DFT results

Within MACE-MPA-0 (machine-learned potential), ordered Si₀.₅Ge₀.₅ [Pmna] (shear strain of +1.5% between the [100] and [010] directions) is found to have an energy relative to the unstrained cell of 0.479 meV/atom and a shear stress of 0.470 GPa.
Within DFT-LDA, InTaS2Se2 [Pm] (+1% biaxial strain in the (100) plane, other dimensions held) is found to have an energy relative to the unstrained cell of 1.290 meV/atom and a mean in-plane stress, positive in tension of 0.976 GPa.
Within GFN1-xTB (tight binding), AlGa₂PAs₂ [P3m1] (biaxial ε∥ = +0.75%, (11-20) plane) is found to have an energy relative to the unstrained cell of 0.907 meV/atom and a mean in-plane stress, positive in tension of 0.855 GPa.
wurtzite AlSb [P6₃mc] (biaxial ε∥ = +2.4%, (0001) plane) was studied in GGA-PBE, where its energy relative to the unstrained cell equals 11.28 meV/atom and its mean in-plane stress, positive in tension equals 2.530 GPa.